Computed values

HfW2N3 (P-3m1), at 4 GPa / MACE-MPA-0 (machine-learned potential) (remark: doubtful: it relaxed to a cell whose proportions differ from the given one's by over 8%) / cell volume per atom: 10.8 A^3/atom